According to SevenNet-l3i5 (machine-learned potential), W$_2$CrMoO$_{12}$ (tungsten chromium molybdenum oxide) in P4 has a frequency of the highest optical mode at Γ in the computed cell of 1056 cm⁻¹.

According to DFT-PBE, Sn$_4$C$_3$Ge(11-20) surface in R3m (9.4-Å-thick slab) (remark: doubtful) has a workfunction of 4.42 eV.

According to MACE-MPA-0 (machine-learned potential), RuSi$_2$ (ruthenium silicide) in Fm-3m has an average volume per atom of 15.3 Å^3/atom.

At the PBE+D3(BJ) level, a free-standing 2D crystal of LaYO$_2$I$_2$ in Imma (layer count 2) shows a mean nearest-neighbour (NN) spacing of 2.645 Å, a separation of the outermost nuclei along the surface normal of 15.26 Å and a mean interlayer spacing ⟨d⟩ of 9.119 Å.